SiO2(101) (α-cristobalite, 4.9 single silanols/nm²), band of the O-H stretch of weakly hydrogen-bonded OH bonded to Si (the lower in wavenumber of 2 such; 2 modes per cell) at the reacting site before the step O-H* + Mo(NtBu)2(NMe2)2 → O-Mo(NtBu)2(NMe2)* + HNMe2, cell area 1.6 nm²
functional: r²SCAN+rVV10
mean length of the stretching bonds: 0.968 Å
Cartesian force constant between the bond's two atoms (along the bond): 47.1 eV/Å²
hydrogen-bond length from H to O: 2.30 Å